DFT results

Crystal	Space group	System	Method	Remark	Result
AsNTi3	No. 63	neutral arsenic monovacancy, 30-atom cell	DFT (PBEsol)	-	density of states within about 0.4 eV of the Fermi level 0.595 states/eV per atom
intermetallic Zr3In2Al	No. 123	thallium replacing aluminum, 1 in 4	N12	doubtful: it includes the strain energy of another functional's geometry	substitution energy 0.9 eV
Sc3GaAl4N8 (scandium gallium aluminum nitride)	No. 8	strontium replacing scandium (site 1 of 3), 1 in 6	DFT (PBEsol)	-	substitution energy 4.9 eV
intermetallic CaLa2Ru	No. 12	(1 0 0) facet, 12.6 Å film	HSE12	doubtful: it includes the strain energy of another functional's geometry	surface energy 0.4 J/m²
Y3PdZn3Si2	P-62m	(10-10) surface, 11.7 Å film	r²SCAN+SOC	-	surface energy 1.5 J/m²
LaScTl2Se4 (lanthanum scandium thallium selenide)	No. 10	tin replacing scandium, 1 in 4	hybrid DFT (HSE06)	-	calculated widest gap near the Fermi level 1.365 eV; calculated gap between filled and empty levels 0.000 eV
LaScNiS3 (lanthanum scandium nickel sulfide)	No. 11	phosphorus replacing sulfur (4-fold site), 1 in 12	DFT (PBEsol)	doubtful	net spin moment of the cell 0.439 μB; largest spin moment on one atom 0.102 μB
Pt2AgS4	I41/amd	Te substituting for S, 1 in 16	DFT (r2SCAN)	-	lattice constant a 7.313 Å; lattice constant c 10.32 Å; mean distance from the doped site to its 4 nearest neighbours 2.722 Å; change in volume per atom 1.900 %
ScInS2 (scandium indium sulfide)	No. 194	-	PET-OMat-S (machine-learned potential)	-	elastic constant C44 20.59 GPa; Poisson's ratio (Hill average) 0.270; longitudinal speed of sound in a polycrystal 4.500 km/s; transverse speed of sound in a polycrystal 2.526 km/s; elastic Debye temperature 295.2 K
AsSbTe3	No. 12	nanosheet, 1 layer	r²SCAN+D3(BJ)	-	energy of formation 0.1 eV per atom
Ba2In2Bi2P (barium indium bismuth phosphide)	No. 12	(0 1 0) facet, 8.6 Å film	HISS	doubtful: it includes the strain energy of another functional's geometry	surface energy 0.4 J/m²
TaMoN	P4/nmm	(110) surface, 10.8 Å film	hybrid DFT (HSE06)	-	density of states within about 0.2 eV of the Fermi level 0.286 states/eV per atom
MgSc2Fe	P4/mmm	(110) surface, 4.4 Å film	DFT-LDA	-	work function 3.3 eV
intermetallic Sc3NiZn2	No. 123	(1 0 1) facet, 12.3 Å film	DFT (r2SCAN)	-	density of states within about 0.2 eV of the Fermi level 0.711 states/eV per atom
intermetallic PtPd2Ag6	No. 12	(1 0 0) facet, 16.9 Å film	vdW-DF3-opt2	-	work function 4.7 eV
Ge3Te4	No. 166	-	r²SCAN+rVV10	-	density of states within about 0.4 eV of the Fermi level 0.482 states/eV per atom
intermetallic CaAu10Cu2	No. 2	neutral interstitial nitrogen atom, 26-atom cell, from the pure elements	hybrid DFT (HSE06)	doubtful: it includes the strain energy of another functional's geometry	defect formation energy 3.1 eV
KZnP	P-6m2	(11-20) surface, 8.1 Å film	DFT-LDA	-	ionization potential 3.6 eV
Cl2FRb	No. 8	-	hybrid DFT (HSE06)	-	calculated smallest direct gap 4.573 eV
CaCdI4 (calcium cadmium iodide)	No. 12	neutral iodine antisite on the calcium site, 36-atom cell	rVV10	-	net spin moment of the cell 3 μB; largest spin moment on one atom 1.063 μB
Fe4Pt2Pd3	C2/m	(001) surface, 15.3 Å film	HSE12s	doubtful: it includes the strain energy of another functional's geometry	surface energy 1.4 J/m²
intermetallic SrCa2Mg2Ga2	No. 166	-	PET-OMat-S (machine-learned potential)	-	volume 29 Å³ per atom
As3GaIn3P	No. 156	(11-20) facet, 8.4 Å film	r²SCAN+D4	-	electron affinity 3.8 eV
Na6OTe2	P-3m1	-	DFT (PBEsol)	-	elastic constant C13 16.50 GPa; elastic constant C33 41.82 GPa; elastic constant C44 17.68 GPa; Poisson's ratio (Hill average) 0.243; longitudinal speed of sound in a polycrystal 3.818 km/s; transverse speed of sound in a polycrystal 2.224 km/s